DFT results

SnSiTe3 [P-31m] | r2SCAN | net magnetic moment 0.00 μB per atom